DFT results

With r²SCAN-L, we obtain for the (10-11) surface plane of sodium thorium phosphide Na2ThP2 in P-3m1 (10.1 Å slab) a calculated band gap of 1.53 eV.
With PET-OMat-S (machine-learned potential), we obtain for the lanthanum rhodium selenide La2RhSe in R-3m a lowest optical phonon at the zone centre (negative if imaginary) of 70.19 cm⁻¹.
Calculations on As substituting for Se (site 3 of 4) in Hf3TiSe8 in P-3m1 (1 in 24) with PBEsol+DMFT yield a largest lasting moment of a d shell in the paramagnet of 0.000 μB and a largest instantaneous moment of a d shell of 1.468 μB.
With DD-r²SCANH, we obtain for the Ti_Bi defect in Bi2S3O12 in C2/c (1 in every 4 substituted) a calculated gap between filled and empty levels of 5.363 eV and a net spin moment of the cell of 1 μB.